First-principles data

formula & space group & case & functional & remark & volume per atom [Å³/atom] \\
\hline
La3SnO & Pm-3m & -1.6% biaxial strain in the (001) plane & LDA & - & 24.3 \\
OsHBr$_{6}$ & C2/m, no. 12 & external pressure of 2 GPa & optB88-vdW & - & 24.0 \\
YGe$_{2}$ & I4/mmm, no. 139 & - & PBEsol & - & 22.2 \\
SrMgAsBr & P4/nmm, no. 129 & - & MACE-MPA-0 (machine-learned potential) & - & 28.4 \\
K2PdS2 & Cmc21 & - & PBEsol & - & 24.3 \\
SnPb$_{3}$S$_{3}$Se & Pmmm, no. 47 & - & r2SCAN & - & 26.9 \\
ZnMoN2 & P63/mmc & - & TM & - & 9.8 \\
Sb$_{2}$O$_{2}$Te & I4/mmm, no. 139 & - & HSE06 & - & 18.4 \\
CdHg$_{3}$ZnS$_{5}$ & R3m, no. 160 & external pressure of 1.5 GPa & PBEsol & - & 23.4 \\
Ca2Cd3Se4Te & Cm & +2.25% uniaxial strain along [100] & optB88-vdW & - & 26.4 \\
Al$_{3}$BN$_{2}$As$_{2}$ & P3m1, no. 156 & - & PBEsol & - & 14.0 \\
Al$_{3}$P$_{2}$As & C222, no. 21 & external pressure of 3 GPa & GFN1-xTB (tight binding) & - & 20.6 \\
MnNi$_{3}$Ga$_{2}$ & P$\bar{3}$m1, no. 164 & - & r2SCAN+rVV10 & - & 11.9 \\
Mg$_{3}$AlGaO$_{6}$ & R3m, no. 160 & - & PBEsol & - & 10.9 \\
ordered In$_{0.8}$Ga$_{0.2}$P & Imm2, no. 44 & - & PBEsol & - & 24.3 \\
CaFe$_{2}$Al$_{3}$ & P4/mmm, no. 123 & - & PBEsol & doubtful: it relaxed to a cell whose proportions differ from the given one's by over 8% & 14.9 \\
ScHfSn & P4/nmm, no. 129 & - & r2SCAN & - & 23.3 \\
ZnGa2STe2Se & P1 & - & PBEsol & - & 25.9 \\
Fr$_{2}$KInH$_{2}$F$_{4}$ & I4/mmm, no. 139 & - & MS-PBEl & - & 21.7 \\
GaInSSe & R3m & - & SevenNet-0 (machine-learned potential) & - & 23.3 \\
WGa$_{3}$ & Pmm2, no. 25 & - & BEEF-vdW & - & 16.0 \\
Rb4AuBr3 & Cmmm & - & LDA & - & 37.0 \\
SrY$_{3}$Zn$_{2}$ & P4/mmm, no. 123 & - & r2SCAN & - & 28.9 \\
TiSi$_{2}$C$_{3}$ & P3m1, no. 156 & external pressure of 5 GPa & PET-OMAD-S (machine-learned potential) & - & 10.9 \\